Within HSE06, Cs2GeCl5Br (I4mm) (uniaxial [001] strain of +3%) is found to have an average transverse strain of -0.804 %.

Within v2-sregTM, Ti4GeC2Se (P-6m2) is found to have a density of states within about 0.2 eV of the Fermi energy of 0.411 states/eV per atom.

Within r2SCAN+SOC, Ru4PtGa5 (P4/mmm) is found to have a density of states within about 0.2 eV of the Fermi energy of 0.646 states/eV per atom.

Mg4Zn4S7Se (P3m1) ((10-10) plane strained biaxially by -3%) was studied in HSE06, where its calculated band gap equals 3.10 eV.